DFT results

1. monoclinic HgCdSr4As4 (Cm, #8): hybrid DFT (HSE06) mean interatomic distance between cadmium and its 4 nearest neighbouring atoms 2.775 Å, mean interatomic distance between mercury and its 4 nearest neighbouring atoms 2.794 Å
2. monoclinic Cd3HgSSe3 (Cm, #8): hybrid DFT (HSE06) mean interatomic distance between cadmium and its 4 nearest neighbouring atoms 2.632 Å
3. monoclinic Cd3MgS3Se (Cm, #8): DFT (r2SCAN) mean interatomic distance between cadmium and its 4 nearest neighbouring atoms 2.569 Å, mean interatomic distance between magnesium and its 4 nearest neighbouring atoms 2.500 Å
4. triclinic Cd3ZnBe4Se8 (P1, #1): DFT (r2SCAN) mean interatomic distance between cadmium and its 4 nearest neighbouring atoms 2.638 Å
5. MgCdHgZnTe4 (Pm): hybrid DFT (HSE06) mean interatomic distance between cadmium and its 4 nearest neighbouring atoms 2.833 Å, mean interatomic distance between mercury and its 4 nearest neighbouring atoms 2.834 Å
6. monoclinic HgPb2CdSTe3 (Pm, #6): hybrid DFT (HSE06) mean interatomic distance between cadmium and its 4 nearest neighbouring atoms 2.790 Å, mean interatomic distance between lead and its 4 nearest neighbouring atoms 3.125 Å
7. monoclinic ordered Mg0.75Cd0.25Se (Cm, #8): DFT (r2SCAN) mean interatomic distance between cadmium and its 4 nearest neighbouring atoms 2.649 Å, mean interatomic distance between magnesium and its 4 nearest neighbouring atoms 2.576 Å
8. monoclinic ZnCd2Mg2S5 (Cm, #8): DFT (r2SCAN) mean interatomic distance between cadmium and its 4 nearest neighbouring atoms 2.538 Å
9. monoclinic In3HgCd2Sb3S3 (Cm, #8): DFT (r2SCAN) mean interatomic distance between cadmium and its 4 nearest neighbouring atoms 2.698 Å, mean interatomic distance between mercury and its 4 nearest neighbouring atoms 2.774 Å
10. orthorhombic Cd2ZnBeSeTe3 (Amm2, #38): DFT (r2SCAN) mean interatomic distance between cadmium and its 4 nearest neighbouring atoms 2.768 Å
11. monoclinic ZnHgCdMgO4 (Cm, #8): DFT (r2SCAN) mean interatomic distance between cadmium and its 4 nearest neighbouring atoms 2.198 Å, mean interatomic distance between mercury and its 4 nearest neighbouring atoms 2.262 Å
12. monoclinic Hg3CdSSe3 (Pm, #6): DFT (r2SCAN) mean interatomic distance between cadmium and its 4 nearest neighbouring atoms 2.626 Å, mean interatomic distance between mercury and its 4 nearest neighbouring atoms 2.653 Å